Compound & Space group & Method & Remark & Result \\
\hline
Cd3HgSb4As4 & R3m & r²SCAN & - & density of states within about 0.4 eV of the Fermi level 0.371 states/eV per atom \\
HgSbP & P3m1, No. 156 & rVV10 & - & density of states within about 0.4 eV of the Fermi level 0.215 states/eV per atom; highest zone-centre vibration of the computed cell 316.7 cm⁻¹ \\
Nb3Cu2 & I4/mmm, No. 139 & GGA-PBEsol & doubtful: it relaxed to a cell whose proportions differ from the given one's by over 8% & density of states within about 0.4 eV of the Fermi level 0.598 states/eV per atom \\
Hg2Zn3S3Te2 & Cm & GGA-PBEsol & - & density of states within about 0.4 eV of the Fermi level 0.043 states/eV per atom \\
MnFe2Sn3 & Cmmm, No. 65 & GGA-PBEsol & - & density of states within about 0.4 eV of the Fermi level 0.742 states/eV per atom; spin polarisation near the Fermi level -34.37 %; largest spin moment on one atom 2.258 μB \\
V6Mo3MnCr2 & Cmmm, No. 65 & HSE06 & - & density of states within about 0.4 eV of the Fermi level 0.586 states/eV per atom \\
Ir3PtSn8 & Pm-3m, No. 221 & r²SCAN & doubtful & density of states within about 0.4 eV of the Fermi level 0.318 states/eV per atom \\
TaNb3B3C & Cm, No. 8 & r²SCAN & - & density of states within about 0.4 eV of the Fermi level 0.311 states/eV per atom; highest zone-centre vibration of the computed cell 635.1 cm⁻¹ \\